## LiMoO₄Rb in Cc, F(O) defect, at (0.24, 0.21, 0.57), Wyckoff 4a
DFT-HSE06 results
transition level ε(+1/0) measured from the VBM: 3.90 eV
transition level ε(+1/0) measured down from the CBM: 2.24 eV
transition level ε(0/-1) measured from the VBM: 5.57 eV
transition level ε(0/-1) measured down from the CBM: 0.57 eV

## cristobalite-like GeSe2 in I-42d, Se on Ge's site
DD-RSH-CAM results
transition level ε(+2/0) measured from the VBM: 0.96 eV
transition level ε(+2/0) measured down from the CBM: 2.03 eV
transition level ε(0/-1) measured from the VBM: 1.83 eV
transition level ε(0/-1) measured down from the CBM: 1.17 eV
transition level ε(-1/-2) measured from the VBM: 2.22 eV
transition level ε(-1/-2) measured down from the CBM: 0.78 eV

## Al₁₀B₁₂Ba₈O₄₁ in P-1, F(O) defect, lattice site 2i, frac. coords [0.06, 0.29, 0.87]
DFT-HSE06 results
transition level ε(+1/-1) measured from the VBM: 4.66 eV
transition level ε(+1/-1) measured down from the CBM: 1.59 eV

## kappa-Al₂O₃, Liᵢ defect
r²SCAN with HSE06 band edges results
transition level ε(+1/0) measured from the VBM: 6.96 eV
transition level ε(+1/0) measured down from the CBM: 0.04 eV

## HfZrO4 in Pc, Ga on Hf's site next to Si on Hf's site, an ordered alloy
DFT-HSE06 results
remark: the host may rearrange around Ga_Hf–Si_Hf(+1)
transition level ε(+1/0) measured from the VBM: 0.60 eV
transition level ε(+1/0) measured down from the CBM: 4.99 eV

## Ba₂Bi₂Mg in Cmc2₁, O(Bi) defect, at (0, 0.17, 0.73), Wyckoff 4a
DFT-HSE06 results
transition level ε(+1/0) measured from the VBM: 0.51 eV
transition level ε(+1/0) measured down from the CBM: 0.44 eV
transition level ε(0/-1) measured from the VBM: 0.94 eV
transition level ε(0/-1) measured down from the CBM: 0.02 eV

## Ag₂AlGaTe₄ in I-4, N(Te) defect
r²SCAN+rVV10 with HSE06 band edges results
transition level ε(0/-1) measured from the VBM: 0.05 eV
transition level ε(0/-1) measured down from the CBM: 1.59 eV

## Mg₅SSe₄ in Immm, V(S) defect
DFT-HSE06 results
remark: further charges may be stable
transition level ε(+2/+1) measured from the VBM: 1.96 eV
transition level ε(+2/+1) measured down from the CBM: 0.73 eV
transition level ε(+1/0) measured from the VBM: 2.13 eV
transition level ε(+1/0) measured down from the CBM: 0.56 eV

## BaMg₃N₄Ti in Cm, C(N) defect, at (0.62, 0, 0.37), Wyckoff 2a
DD-RSH-CAM results
transition level ε(+1/0) measured from the VBM: 0.88 eV
transition level ε(+1/0) measured down from the CBM: 2.92 eV
transition level ε(0/-1) measured from the VBM: 1.56 eV
transition level ε(0/-1) measured down from the CBM: 2.23 eV

## As₂₆Ga₂₇N in P1, V(N) defect
DFT-HSE06 results
transition level ε(+1/-1) measured from the VBM: 0.72 eV
transition level ε(+1/-1) measured down from the CBM: 0.34 eV

## Ge, Sn(Ge)-Hᵢ complex
DFT-r2SCAN results
transition level ε(+1/-1) measured from the VBM: 0.24 eV

## BaC₂Ca₂F₂O₆ in Cmcm, V(Ba) defect
r²SCAN with HSE06 band edges results
remark: further charges may be stable
transition level ε(-1/-2) measured from the VBM: 2.22 eV
transition level ε(-1/-2) measured down from the CBM: 4.56 eV

## Ag₂BaS₃SeSn in P1, N(S) defect, at (0.17, 0.06, 0.51), Wyckoff 1a
r²SCAN+rVV10 with HSE06 band edges results
transition level ε(0/-1) measured from the VBM: 0.04 eV
transition level ε(0/-1) measured down from the CBM: 1.17 eV

## K₃Na₂P₃Sn in Cmce, Pᵢ defect
DFT-HSE06 results
transition level ε(+2/+1) measured from the VBM: 0.20 eV
transition level ε(+2/+1) measured down from the CBM: 1.62 eV
transition level ε(+1/0) measured from the VBM: 0.66 eV
transition level ε(+1/0) measured down from the CBM: 1.17 eV
transition level ε(0/-1) measured from the VBM: 1.44 eV
transition level ε(0/-1) measured down from the CBM: 0.38 eV

## CeHf₃O₈ in P1, Al(Hf) defect, at (0.48, 0.51, 0.95), Wyckoff 1a
DFT-HSE06 results
transition level ε(+3/-1) measured from the VBM: 1.13 eV
transition level ε(+3/-1) measured down from the CBM: 2.53 eV

## Al₅Bi₃O₁₂ in Ia-3d, Pb(Bi) defect
r²SCAN with HSE06 band edges results
transition level ε(0/-1) measured from the VBM: 1.29 eV
transition level ε(0/-1) measured down from the CBM: 3.07 eV

## IrO₆Y₃ in R-3, N(O) defect, frac. coords [0.03, 0.2, 0.89], Wyckoff symbol 18f
r²SCAN with HSE06 band edges results
remark: further charges may be stable
transition level ε(0/-1) measured from the VBM: 0.94 eV
transition level ε(0/-1) measured down from the CBM: 2.91 eV

## BaO₃Sr₂ in Immm, La(Sr) defect
DFT-HSE06 results
transition level ε(+1/0) measured from the VBM: 3.92 eV
transition level ε(+1/0) measured down from the CBM: 0.00 eV

## Ag₂F₆Hf in P-62m, V(F) defect, 3g site at (0.66, 0, 0.5)
DFT-HSE06 results
transition level ε(+1/-1) measured from the VBM: 3.75 eV
transition level ε(+1/-1) measured down from the CBM: 0.81 eV

## AlNO₂Zn₂ in Cmc2₁, C(O) defect
DFT-HSE06 results
remark: further charges may be stable
transition level ε(-1/-2) measured from the VBM: 3.07 eV
transition level ε(-1/-2) measured down from the CBM: 0.24 eV

## phenacite-type Ge₃N₄, P(N) defect, site multiplicity 6, Wyckoff letter h, frac. coords 0.33 0.3 0.25
r²SCAN with HSE06 band edges results
transition level ε(+2/+1) measured from the VBM: 0.02 eV
transition level ε(+2/+1) measured down from the CBM: 3.68 eV
transition level ε(+1/0) measured from the VBM: 1.03 eV
transition level ε(+1/0) measured down from the CBM: 2.67 eV

## Mg₃S₂Se in Immm, Seᵢ defect
DD-RSH-CAM results
remark: further charges may be stable
transition level ε(+2/0) measured from the VBM: 0.71 eV
transition level ε(+2/0) measured down from the CBM: 3.07 eV

## fresnoite (Ba₂O₈Si₂Ti), V(Ba) defect
r²SCAN with HSE06 band edges results
remark: further charges may be stable
transition level ε(-1/-2) measured from the VBM: 1.98 eV
transition level ε(-1/-2) measured down from the CBM: 3.87 eV

## wolframite-type MgO₄W, Mg(W) defect
r²SCAN with HSE06 band edges results
transition level ε(+4/+3) measured from the VBM: 0.85 eV
transition level ε(+4/+3) measured down from the CBM: 4.00 eV
transition level ε(+3/+1) measured from the VBM: 0.97 eV
transition level ε(+3/+1) measured down from the CBM: 3.88 eV
transition level ε(+1/0) measured from the VBM: 1.55 eV
transition level ε(+1/0) measured down from the CBM: 3.30 eV

## AuInZr in F-43m, Sn(In) defect
DFT-HSE06 results
transition level ε(+1/0) measured from the VBM: 0.68 eV
transition level ε(+1/0) measured down from the CBM: 0.00 eV

## rooseveltite (AsBiO₄), Si(As) defect
r²SCAN with HSE06 band edges results
remark: further charges may be stable
transition level ε(0/-1) measured from the VBM: 1.01 eV
transition level ε(0/-1) measured down from the CBM: 3.81 eV

## BaO₉Ti₄ in Pmmn, Mn(Ti) defect, Wyck. 4e, frac. coords [0.25, 0.63, 0.25]
DFT-HSE06 results
remark: further charges may be stable
transition level ε(+1/0) measured from the VBM: 0.83 eV
transition level ε(+1/0) measured down from the CBM: 3.62 eV
transition level ε(0/-1) measured from the VBM: 2.37 eV
transition level ε(0/-1) measured down from the CBM: 2.07 eV
transition level ε(-1/-2) measured from the VBM: 3.17 eV
transition level ε(-1/-2) measured down from the CBM: 1.27 eV

## α-La₂O₆W, Laᵢ defect
r²SCAN with HSE06 band edges results
remark: further charges may be stable
transition level ε(+3/+2) measured from the VBM: 3.25 eV
transition level ε(+3/+2) measured down from the CBM: 1.09 eV

## Sc2Mo3O12 in Pbcn, C on O's site, site 8d at 0.17 0.36 0.2
r²SCAN with HSE06 band edges results
remark: further charges may be stable
transition level ε(-1/-2) measured from the VBM: 4.25 eV
transition level ε(-1/-2) measured down from the CBM: 0.90 eV

## cubic Sc2O3 in Ia-3, N on O's site next to interstitial H
PBE0 results
transition level ε(+3/0) measured from the VBM: 1.73 eV
transition level ε(0/-2) measured from the VBM: 5.05 eV

## MgSiAsP in I212121, Li on Mg's site
r²SCAN with HSE06 band edges results
transition level ε(0/-1) measured from the VBM: 0.14 eV
transition level ε(0/-1) measured down from the CBM: 1.75 eV

## LaPS₄ in I4₁/acd, F(S) defect, 32g site at (0.1, 0.11, 0.0)
r²SCAN+rVV10 with HSE06 band edges results
remark: further charges may be stable
transition level ε(+1/-1) measured from the VBM: 1.81 eV
transition level ε(+1/-1) measured down from the CBM: 1.72 eV